Calculated properties

formula; symmetry; system; functional; remark; result
ZnHgPb₆Se₈; P2/m; -1.2% biaxial strain in the (001) plane; GFN1-xTB (tight binding); -; "ΔE vs. the undeformed cell 1.981 meV/atom; average in-plane stress (tensile positive) -1.044 GPa"
zinc-blende AlN; -; +1.6% biaxial strain in the (110) plane, other dimensions held; PBE+D3; -; "ΔE vs. the undeformed cell 8.091 meV/atom; average in-plane stress (tensile positive) 7.497 GPa"
W₃NbS₂Se₆; Cm; +0.8% biaxial strain in the (001) plane; PBE+D3(BJ); -; "ΔE vs. the undeformed cell 0.985 meV/atom; average in-plane stress (tensile positive) 1.023 GPa"
Bi₂O₂Se; I4/mmm; +0.8% biaxial strain in the (110) plane; RPBE; -; "ΔE vs. the undeformed cell 1.081 meV/atom; average in-plane stress (tensile positive) 1.016 GPa"
NbTaO₅; Pmn2₁; +1.5% uniaxial strain along [001]; DFT-r2SCAN; -; "ΔE vs. the undeformed cell 2.117 meV/atom; axial stress under uniaxial loading (tensile positive) 3.426 GPa"
SnTe2; Fd-3m; +3% biaxial strain in the (001) plane; DFT (LDA); doubtful; ΔE vs. the undeformed cell 4.806 meV/atom
Mg₃SSe₂; P3m1; -1.5% uniaxial strain along [11-20]; DFT-PBE; -; "ΔE vs. the undeformed cell 0.926 meV/atom; axial stress under uniaxial loading (tensile positive) -0.764 GPa"
AlTi₃N; Pm3̄m; +1.5% uniaxial strain along [110]; MACE-MPA-0+D3(BJ) (machine-learned potential); -; "ΔE vs. the undeformed cell 2.332 meV/atom; axial stress under uniaxial loading (tensile positive) 3.594 GPa"
ZnLa₄As₄O; P4̄3m; -3% biaxial strain in the (001) plane; SevenNet-l3i5+D3(BJ) (machine-learned potential); -; "ΔE vs. the undeformed cell 17.69 meV/atom; average in-plane stress (tensile positive) -4.019 GPa"
AlInAsSb; R3m; -3.6% biaxial strain in the (0001) plane, other dimensions held; DFT-PBE; -; "ΔE vs. the undeformed cell 31.05 meV/atom; average in-plane stress (tensile positive) -5.064 GPa"
Te-I; -; -1.5% biaxial strain in the (0001) plane; vdW-DF2; doubtful: it relaxed to a cell whose proportions differ from the given one's by over 8%; "ΔE vs. the undeformed cell 1.650 meV/atom; average in-plane stress (tensile positive) -0.335 GPa"
SnZnMgO₄; Imma; +3% biaxial strain in the (001) plane, other dimensions held; rigid-ion Morse (force field); -; "ΔE vs. the undeformed cell 20.10 meV/atom; average in-plane stress (tensile positive) 8.694 GPa"